Ga2Gd in P6/mmm, #191 by r2SCAN-L → magnetic moment per atom 2.38 μB per atom
NiCoSi(110) surface in Pnma, #62, thickness t = 4.4 Å by HSE03 → magnetic moment per atom 0.56 μB per atom
ZnNi2Co in P4/mmm, #123 by r²SCAN → magnetic moment per atom 0.71 μB per atom
Ni7Pd5, (100) thin film, film thickness ca. 12 Å, Miller–Bravais indices {10-12} in the hexagonal parent, Pt substitution at the outermost Pd positions by HSE → magnetic moment per atom 0.73 μB per atom
Fe3MnTe4 in P-43m, #215 by GGA-PBEsol (remark: not the ground state) → magnetic moment per atom 0.77 μB per atom
Fe2Co4CGe2 in I4/mmm, (101) surface, 4.1 Å film by GGA-PBEsol → magnetic moment per atom 0.87 μB per atom
GaMnSi(110) surface in I4/mmm, #139, thickness t = 8.3 Å by GGA-PBEsol → magnetic moment per atom 0.39 μB per atom
VTiGe(001) surface in P4/nmm, #129, thickness t = 14.0 Å by r2SCAN+D3(BJ) → magnetic moment per atom 0.24 μB per atom
rock salt NdN(110) surface, thickness t = 5.3 Å by GGA-PBEsol → magnetic moment per atom 1.50 μB per atom
Mn2ErGe2(100) surface in I4/mmm, #139, thickness t = 3.9 Å by r²SCAN → magnetic moment per atom 2.20 μB per atom
Mn2La2O3Se2(100) surface in I4/mmm, #139, thickness t = 6.0 Å by WC (remark: not the ground state) → magnetic moment per atom 0.98 μB per atom
AlNi8(001) surface in I4/mmm, #139, thickness t = 7.0 Å by GGA-PBEsol → magnetic moment per atom 0.41 μB per atom